Computed values

crystal & symmetry & system & theory & remark & work function [eV] & measured \\
\hline
cubic Cu & Fm-3m & (701)-oriented surface, unreconstructed (100) vicinal & r²SCAN+rVV10 on rescaled PBEsol geometries & not checked against measurements & 4.52 & Cu (fcc, Fm-3m): work function 4.65 eV (polycrystal, photoelectric) \\
Ru (10-10) & - & - & GGA-PBEsol & - & 4.86 & - \\